Computed values

We ran r2SCAN on rhombohedral Pb₃Cd₂Se₂Te₃ [R3m, #160] and found that its volumetric mass density is 7.709 g/cm3, its mean distance to the closest neighbouring atom is 3.040 Å, its a is 4.395 Å, its c-axis lattice parameter is 53.58 Å and its ⟨dNN⟩ (Cd site, 6-fold coordination) is 3.018 Å.
We ran PBEsol on tetragonal Ca₂TiO₄ [I4/mmm, #139] (remark: doubtful: two programs disagree under PBEsol) and found that its atomic volume is 12.3 Å³ per atom.
We ran rVV10 on orthorhombic CBr₂Se₄ [Pna2₁, #33] (-1.5% uniaxial strain along [010]) (remark: doubtful: it relaxed to a cell whose proportions differ from the given one's by over 8%) and found that its computed minimum direct band gap is 1.072 eV.
We ran HSE06 on trigonal Li₉Mg₂GeO₃ [P3̄m1, #164] and found that its electronic DOS in a window of about ±0.4 eV centered on the Fermi energy is 0.130 states/eV per atom.
When tetragonal BeNa₂GeS₄ [I4̄, #82] (on the lattice of BeAg2GeS4) is calculated with PBEsol, the me* is 1.54 m₀.
We ran r2SCAN+D3(BJ)-ATM on monoclinic Al₂TaC₂ [C2/c, #15] and found that its electronic DOS in a window of about ±0.2 eV centered on the Fermi energy is 0.229 states/eV per atom.
When orthorhombic H₃GaNF₃ [Aem2, #39] is calculated with GLLB-SC, the computed band gap Eg is 8.99 eV.
We ran LDA on tetragonal Ni₈B₃C [P422, #89] and found that its computed band gap Eg is 0.00 eV.
We ran PET-OMat-S (machine-learned potential) on FeZr2Ga2 [P4/mbm] (remark: without LO-TO splitting) and found that its highest Γ-point phonon frequency is 290 1/cm.
We ran PBEsol on trigonal GaAl₂Sb₃ [P3m1, #156] and found that its elastic modulus C33 is 113.5 GPa, its elastic modulus C44 is 23.53 GPa, its νH is 0.269, its theoretical Vickers hardness (Hv, empirical model) is 4.439 GPa, its longitudinal sound velocity vl (polycrystalline) is 4.459 km s⁻¹ and its transverse sound velocity vt of the polycrystalline aggregate is 2.506 km s⁻¹.
We ran SevenNet-l3i5 (machine-learned potential) on rhombohedral SrLa₂TiO₆ [R3̄, #148] and found that its VRH shear modulus G is 44.95 GPa, its modulus of elasticity (Hill average) is 114.9 GPa, its elastic modulus C11 is 186.5 GPa, its elastic modulus C12 is 72.47 GPa, its elastic modulus C13 is 31.22 GPa and its elastic modulus C33 is 148.0 GPa.
We ran r2SCAN+D3(BJ) on monoclinic NbSeS [Pm, #6] and found that its electronic DOS in a window of about ±0.4 eV centered on the Fermi energy is 0.566 states/eV per atom.
When monoclinic C₄H₄I₂CdN₂ [C2/c, #15] is calculated with r2SCAN+D3(BJ), the bulk modulus B0 is 15 GPa.
We ran PET-OMat-S (machine-learned potential) on orthorhombic Pb₃SnSeTe₂S [Fmm2, #42] and found that its atomic volume is 31.7 Å³ per atom.
When tetragonal LaNi₂S₄ [I4₁/a, #88] (spins alternating (001) planes) is calculated with r2SCAN, the atomic volume is 19.4 Å³ per atom.
We ran LAK on rhombohedral Mg₂Sc₂Pt₃ [R3̄m, #166] and found that its electronic DOS in a window of about ±0.2 eV centered on the Fermi energy is 0.519 states/eV per atom.
When V2Pt2Se5Te3 [P3m1] (spins ferromagnetic) is calculated with rev-vdW-DF2, the electronic DOS in a window of about ±0.4 eV centered on the Fermi energy is 0.547 states/eV per atom, the degree of spin polarisation around EF is 62.97 % and the largest local magnetic moment (spin contribution) is 1.479 μ_B.
We ran PBEsol on SrLaZnNbO6 [P1] and found that its volumetric mass density is 6.338 g/cm3, its mean distance to the closest neighbouring atom is 2.069 Å, its a is 5.606 Å, its b lattice parameter is 5.617 Å, its c-axis lattice parameter is 5.623 Å and its ⟨dNN⟩ (Sr site, 12-fold coordination) is 2.834 Å.
We ran r2SCAN on trigonal In₅GaN₃As₃ [P3m1, #156] (at 5 GPa) and found that its electronic DOS in a window of about ±0.4 eV centered on the Fermi energy is 0.264 states/eV per atom.
When cubic NbMn₂Ga [Fm3̄m, #225] (spins alternating (110) planes) is calculated with LDA+SOC, the electronic DOS in a window of about ±0.4 eV centered on the Fermi energy is 1.004 states/eV per atom, the largest local magnetic moment (spin contribution) is 1.032 μ_B and the maximum on-site orbital magnetic moment (absolute value) is 0.011 μ_B.
We ran r2SCAN on rhombohedral Ti₂Co₃Cu [R3̄m, #166] (remark: doubtful) and found that its bulk modulus B0 is 163 GPa.
We ran r2SCAN+SOC on tetragonal Cu₉In₂Ge [P4/mmm, #123] (+2% biaxial strain in the (110) plane) and found that its atomic volume is 13.6 Å³ per atom.
We ran r2SCAN on orthorhombic ordered K₂LiAl₀.₅Ga₀.₅P₂ [I222, #23] (+0.75% biaxial strain in the (001) plane) and found that its atomic volume is 23.2 Å³ per atom.
We ran HSE06 on Lu2AsTe [P63/mmc] and found that its electronic DOS in a window of about ±0.4 eV centered on the Fermi energy is 0.336 states/eV per atom.
When trigonal TaWMo₂S₈ [P3m1, #156] is calculated with HSE06+D3(BJ), the electronic DOS in a window of about ±0.4 eV centered on the Fermi energy is 0.149 states/eV per atom.
When rhombohedral Pb₄GeS₂Se₃ [R3̄m, #166] is calculated with r2SCAN+rVV10, the ΔEf is -0.58 eV per atom.
When monoclinic ordered In₀.₃₇₅Ga₀.₆₂₅P₀.₈₇₅Sb₀.₁₂₅ [Pm, #6] is calculated with PBEsol, the atomic volume is 23.0 Å³ per atom.
We ran WC on tetragonal ordered AlAs₀.₇₅Sb₀.₂₅ [P4̄m2, #115] and found that its atomic volume is 24.4 Å³ per atom.
When trigonal AgNa₂Cl₃ [P3̄m1, #164] (on the lattice of KNa2Cl3) is calculated with PBEsol, the elastic modulus C11 is 20.98 GPa, the elastic modulus C12 is 19.65 GPa, the elastic modulus C13 is 8.14 GPa, the elastic modulus C33 is 29.99 GPa and the elastic modulus C44 is -2.74 GPa.
When cubic K₂LiGaF₆ [Fm3̄m, #225] (at 7.5 GPa) is calculated with PBEsol, the me* is 0.70 m₀.
When orthorhombic ordered Cd₀.₂₅Zn₀.₇₅S₀.₅Se₀.₅ [Pmm2, #25] is calculated with PBEsol (remark: doubtful), the ε∞ (isotropic average) is 6.904 and the directionally averaged long-wavelength refractive index is 2.628.
We ran HLE17 on rhombohedral As₂S₂Se [R3m, #160] (-1% biaxial strain in the (0001) plane) and found that its me* is 0.24 m₀.